DFT results

With r2SCAN on HSE06 geometries, we obtain for Al on Hf's site next to C on O's site in HfZrO4 (Pc) (polar orthorhombic phase, Hf and Zr in alternate (001) planes, charge 0, spin 1/2, on the O site with 2 Hf and 1 Zr at a mean 2.11 Å, about C1 symmetry, nucleus: Zr with 7 O at 2.09 to 2.26 Å, 3.15 Å from the atom with the most spin) a quadrupole coupling eQVzz/h of ⁹¹Zr of -36.9 MHz and a net spin on the atom (in its Voronoi cell) of 0.010 electrons.
With HSE06 hybrid DFT, we obtain for V_O–H complex near the a-Al₂O₃/a-SiO₂ interface (5.2 Å into the amorphous Al2O3 from interface 1) (remark: one site in one model; the glass itself may hold the carrier; includes a wider rearrangement of the stack; its depth differs with its charge; this method missed its lab check) a transition level above valence band of amorphous Al2O3 (+1/-1) of 5.13 eV.
Calculations on an O atom (bonded to 3 Zn at 1.90 to 1.93 Å) in amorphous Ga-Zn-O with Ga:Zn = 1:5 (defect-free, quenched sample 3) with HSE06 on r2SCAN geometries (remark: such values missed their lab check; a learned potential made the glass) yield a quadrupole coupling C_Q of ¹⁷O of 4.46 MHz.
Calculations on a C atom (bonded to 3 H and Al; one of 2 alike) of intact adsorbed AlMe2(OiPr) on pristine (001) facet of m-HfO₂ (coverage 0.95 per nm²) with HSE06 ΔSCF on r2SCAN+rVV10 geometries (remark: not checked against measurements; the surface is metastable, as it has a lower form; at best metastable, as a reacted form is lower; a bond of the surface opens) yield a core-level C 1s binding-energy shift (relative to C bonded to 3 H and Al in gaseous AlMe2(OiPr)) of -1.09 eV.
Calculations on the band of the antisymmetric Ge-H stretch of GeH3 bonded to Ge (2 modes per cell) at the reacting site after the step GeH4(g) → GeH3* + H* (at the two atoms of one dimer (bare Ge and bare Ge)) on bare Ge(001) slab with the (2×1) reconstruction (2.6 nm² cell) with GGA-PBEsol (remark: not checked against measurements; the product may have lower forms) yield an infrared intensity (per cell, field normal to the surface) of 11 km/mol.
With DD-PBE0 on HSE06 geometries, we obtain for interstitial Cu next to a Mg dopant on an Al site in corundum (aluminum oxide) (charge +1, spin 1/2, about C1 symmetry, nucleus: Al with 6 O at 1.82 to 1.98 Å and 1 Cu at 2.26 Å, 2.26 Å from the atom with the most spin) (remark: the isotropic part lacks core polarization) an isotropic ²⁷Al hyperfine coupling a of -5.30 MHz and an axial ²⁷Al hyperfine coupling b (A∥ = a + 2b) of 0.98 MHz.
With LAK on r2SCAN geometries, we obtain for a Ga atom (bonded to 4 O; 2.78 Å from the defect) at an O vacancy holding one H (charge +1; as H on metal; the missing O was bonded to 1 In and 2 Ga; nearest metals Ga at 1.6 Å, In at 2.5 Å, Ga at 2.8 Å, Ga at 2.8 Å and In at 3.2 Å) in amorphous In-Ga-Zn oxide (In:Ga:Zn = 2:3:1) (remark: such values missed their lab check; a learned potential made the glass; includes a lasting rearrangement of the glass) a quadrupole coupling C_Q of ⁷¹Ga of 17.7 MHz.
Calculations on an O atom (bonded to 3 Ga; 3.80 Å from the defect) at an O vacancy with one H 3.9 Å away (charge -1; as H on metal; the missing O was bonded to 2 Ga and 2 Zn; the metals nearest to the vacant site are Ga at 1.4 Å, Ga at 1.7 Å, Ga at 2.1 Å, Ga at 3.0 Å and Ga at 3.6 Å) in amorphous Ga-Zn-O with Ga:Zn = 5:1 with r2SCAN meta-GGA (remark: such values missed their lab check; a learned potential made the glass; metals trap two of the electrons) yield a quadrupole coupling C_Q of ¹⁷O of 5.91 MHz and a field-gradient asymmetry η of 0.57.
Calculations on a Sr dopant on a Ga site in wurtzite gallium nitride (P6₃mc) (charge +1, spin 1, about Cs symmetry, nucleus: Sr with 5 N at 2.30 to 3.00 Å, part of the defect, 2.34 Å from the atom with the most spin) with r2SCAN on HSE06 geometries yield a net spin on the atom (in its Voronoi cell) of 0.087 electrons.
Calculations on the reaction Al(CH3CH(CH2)CH3)Cl* → Al(CH3CH(CH2)CH3)* + Cl* on Al/Cu-terminated θ-CuAl2(101) with harmonic transition-state theory on RPBE//rev-vdW-DF2 yield a log10 of the forward rate constant in s⁻¹ (200 °C) of 9.1, a log10 of the forward rate constant in s⁻¹ (300 °C) of 9.8, a log10 of the forward rate constant in s⁻¹ (400 °C) of 10.2 and a log10 of the backward rate constant in s⁻¹ (300 °C, per site at unit coverages) of 8.8.
With r2SCAN meta-GGA, we obtain for an O atom (bonded to 3 In and 1 Zn at 2.10 to 2.20 Å) in amorphous oxide with a metal composition of In:Ga:Zn = 10:1:1 (defect-free, quenched sample 7) (remark: such values missed their lab check; a learned potential made the glass) a quadrupole coupling C_Q of ¹⁷O of 3.22 MHz and a field-gradient asymmetry η of 0.48.
With r2SCAN meta-GGA, we obtain for O vacancy in the vicinity of the a-SiO₂/a-Y₂O₃ interface (3.7 Å into the amorphous Y2O3 from interface 1, at a site bonded to 3 Y, Fermi level at the VBM of amorphous Y2O3, against O2 molecules) (remark: one site in one model; not checked against measurements) a formation energy (charge +1) of 3.04 eV and a formation energy (charge 0) of 6.37 eV.